DFT results

Within PBEsol, CsHS [P21/m] (remark: without LO-TO splitting) is found to have a highest Γ-point phonon frequency of 2570 cm-1. Within SOGGA, KLaS2 [R-3m, #166] (under uniaxial strain of +3% in the [1-100] direction, other dimensions fixed) (remark: without LO-TO splitting) is found to have a highest Γ-point phonon frequency of 231 cm-1. ordered Y2In0.5Al0.5 [P-6m2, #187] was studied in HSE12 (remark: without LO-TO splitting), where its highest Γ-point phonon frequency equals 234 cm-1. Ca2MgNP [P4/mmm] was studied in SevenNet-0 (machine-learned potential) (remark: without LO-TO splitting), where its highest Γ-point phonon frequency equals 450 cm-1.